First-principles data

formula  space group  theory  density of states within about 0.2 eV of the Fermi level [states/eV per atom]  mean Fermi velocity [10⁵ m/s]
MgAgSb  F-43m  DFT (LDA)  0.159  7.298
Mo2PtCu  P4mm  DFT-PBE  0.741  2.771